First-principles data

Ba₂Sr₂Ca₃ (space group No. 2), (001) slab, film thickness 17.4 Å
functional: r²SCAN
average nearest-neighbor distance: 3.946 Å
separation of the film's two opposite outermost atomic planes: 16.70 Å
minimum atomic pair distance r_min: 3.878 Å

GdCrO₄ zircon, (110) slab, film thickness 7.6 Å
functional: GGA-PBEsol
average nearest-neighbor distance: 1.789 Å
separation of the film's two opposite outermost atomic planes: 7.006 Å
minimum atomic pair distance r_min: 1.656 Å

In3GaPAs3 (space group P3m1), (11-20) surface, 8.4 Å film
functional: HSE
average nearest-neighbor distance: 2.518 Å
separation of the film's two opposite outermost atomic planes: 7.030 Å
minimum atomic pair distance r_min: 2.414 Å

La₃RhAl₃Ge₂ (space group No. 189), (101̄0) slab, film thickness 6.2 Å
functional: r²SCAN
average nearest-neighbor distance: 2.753 Å
separation of the film's two opposite outermost atomic planes: 5.136 Å
minimum atomic pair distance r_min: 2.616 Å

CaZnP (space group No. 12), (110) slab, film thickness 7.4 Å
functional: r²SCAN
average nearest-neighbor distance: 2.547 Å
separation of the film's two opposite outermost atomic planes: 6.673 Å
minimum atomic pair distance r_min: 2.343 Å

CdGePAs (space group No. 9), (010) slab, film thickness 4.1 Å
functional: HSE
average nearest-neighbor distance: 2.358 Å
separation of the film's two opposite outermost atomic planes: 3.278 Å
minimum atomic pair distance r_min: 2.235 Å

LaPd₂Sb₂ (space group No. 129), (100) slab, film thickness 9.3 Å
functional: r²SCAN
average nearest-neighbor distance: 2.732 Å
separation of the film's two opposite outermost atomic planes: 7.675 Å
minimum atomic pair distance r_min: 2.580 Å

Fe₅Rh (space group No. 12), (100) slab, film thickness 8.6 Å
functional: r²SCAN
average nearest-neighbor distance: 2.473 Å
separation of the film's two opposite outermost atomic planes: 7.234 Å
minimum atomic pair distance r_min: 2.427 Å

Li₃AlGa₂O₆ (space group No. 8), (010) slab, film thickness 4.6 Å
functional: HSE
average nearest-neighbor distance: 1.761 Å
separation of the film's two opposite outermost atomic planes: 3.384 Å
minimum atomic pair distance r_min: 1.706 Å

Ta₃Al₂C (space group No. 213), (001) slab, film thickness 5.3 Å
functional: r²SCAN
average nearest-neighbor distance: 2.277 Å
separation of the film's two opposite outermost atomic planes: 4.460 Å
minimum atomic pair distance r_min: 2.006 Å

Zr₂VC (space group No. 194), (112̄0) slab, film thickness 8.0 Å
functional: r²SCAN
remark: doubtful
average nearest-neighbor distance: 2.264 Å
separation of the film's two opposite outermost atomic planes: 6.581 Å
minimum atomic pair distance r_min: 2.132 Å

Sc₃PdGa₂ (space group No. 123), (101) slab, film thickness 12.6 Å
functional: r²SCAN
average nearest-neighbor distance: 2.760 Å
separation of the film's two opposite outermost atomic planes: 11.41 Å
minimum atomic pair distance r_min: 2.601 Å

Ti4SbN2S (space group P-6m2), (11-20) surface, 4.8 Å film
functional: r²SCAN
average nearest-neighbor distance: 2.166 Å
separation of the film's two opposite outermost atomic planes: 4.171 Å
minimum atomic pair distance r_min: 1.966 Å

In₂GaAl₂As₅ (space group No. 5), (100) slab, film thickness 4.6 Å
functional: r²SCAN
average nearest-neighbor distance: 2.569 Å
separation of the film's two opposite outermost atomic planes: 3.470 Å
minimum atomic pair distance r_min: 2.481 Å

In3Ga2As4Sb (space group R3m), (11-20) surface, 6.4 Å film
functional: r²SCAN
average nearest-neighbor distance: 2.543 Å
separation of the film's two opposite outermost atomic planes: 5.297 Å
minimum atomic pair distance r_min: 2.418 Å

U₂Ni₂Sn (space group No. 127), (100) slab, film thickness 6.7 Å
functional: GGA-PBEsol
average nearest-neighbor distance: 2.528 Å
separation of the film's two opposite outermost atomic planes: 4.713 Å
minimum atomic pair distance r_min: 2.481 Å

La2S3 (space group C2/m), (010) surface, 6.3 Å film
functional: HSE
average nearest-neighbor distance: 2.766 Å
separation of the film's two opposite outermost atomic planes: 4.059 Å
minimum atomic pair distance r_min: 2.732 Å

MoRu₂Si (space group No. 123), (110) slab, film thickness 4.0 Å
functional: r²SCAN
average nearest-neighbor distance: 2.494 Å
separation of the film's two opposite outermost atomic planes: 2.203 Å
minimum atomic pair distance r_min: 2.479 Å

CoCu₂Al₃ (space group No. 156), (112̄0) slab, film thickness 4.1 Å
functional: r²SCAN
average nearest-neighbor distance: 2.443 Å
separation of the film's two opposite outermost atomic planes: 2.956 Å
minimum atomic pair distance r_min: 2.306 Å

SrPbSe2 (space group R-3m), (11-20) surface, 6.5 Å film
functional: HSE
average nearest-neighbor distance: 3.031 Å
separation of the film's two opposite outermost atomic planes: 4.310 Å
minimum atomic pair distance r_min: 2.927 Å

Pb₅SnTe₆ (space group No. 12), (010) slab, film thickness 13.6 Å
functional: r²SCAN
average nearest-neighbor distance: 3.060 Å
separation of the film's two opposite outermost atomic planes: 11.73 Å
minimum atomic pair distance r_min: 2.987 Å

Be₂Zn₃SSe₄ (space group No. 8), (010) slab, film thickness 7.6 Å
functional: HSE
average nearest-neighbor distance: 2.220 Å
separation of the film's two opposite outermost atomic planes: 6.268 Å
minimum atomic pair distance r_min: 2.021 Å

HgZnSe₂ (space group No. 122), (110) slab, film thickness 4.2 Å
functional: HSE
average nearest-neighbor distance: 2.443 Å
separation of the film's two opposite outermost atomic planes: 2.727 Å
minimum atomic pair distance r_min: 2.384 Å

Zr2MoAu (space group P4/mmm), (110) surface, 9.6 Å film
functional: r²SCAN
average nearest-neighbor distance: 2.791 Å
separation of the film's two opposite outermost atomic planes: 7.122 Å
minimum atomic pair distance r_min: 2.719 Å

ZrPtGe (space group P63mc), (11-20) surface, 8.6 Å film
functional: r²SCAN
average nearest-neighbor distance: 2.597 Å
separation of the film's two opposite outermost atomic planes: 6.887 Å
minimum atomic pair distance r_min: 2.445 Å

Rh₅Cu (space group No. 12), (100) slab, film thickness 11.9 Å
functional: r²SCAN
average nearest-neighbor distance: 2.584 Å
separation of the film's two opposite outermost atomic planes: 10.41 Å
minimum atomic pair distance r_min: 2.527 Å

GaAl₂N₃ (space group No. 157), (101̄0) slab, film thickness 14.1 Å
functional: r²SCAN
average nearest-neighbor distance: 1.867 Å
separation of the film's two opposite outermost atomic planes: 12.50 Å
minimum atomic pair distance r_min: 1.786 Å

Ge₂Si₁₀H₃, atomically thin sheet, F substituted for the outermost H atoms
functional: GGA-PBEsol
average nearest-neighbor distance: 2.071 Å
thickness between the outermost atoms: 13.70 Å
minimum distance d_min from a substitution site to any atom in the rest of the slab: 1.605 Å

CeIr₂Ge₂ (space group No. 129), (100) slab, film thickness 4.2 Å
functional: GGA-PBEsol
average nearest-neighbor distance: 2.541 Å
separation of the film's two opposite outermost atomic planes: 2.878 Å
minimum atomic pair distance r_min: 2.472 Å

MgAgCu₂ (space group No. 139), (100) slab, film thickness 3.8 Å
functional: r²SCAN
average nearest-neighbor distance: 2.533 Å
separation of the film's two opposite outermost atomic planes: 2.357 Å
minimum atomic pair distance r_min: 2.420 Å

NiV₂O₆ (space group No. 15), (001) slab, film thickness 8.0 Å
functional: HSE
average nearest-neighbor distance: 1.685 Å
separation of the film's two opposite outermost atomic planes: 8.261 Å
minimum atomic pair distance r_min: 1.557 Å

La₂Rh₂Bi (space group No. 127), (100) slab, film thickness 7.7 Å
functional: GGA-PBEsol
average nearest-neighbor distance: 2.657 Å
separation of the film's two opposite outermost atomic planes: 6.353 Å
minimum atomic pair distance r_min: 2.593 Å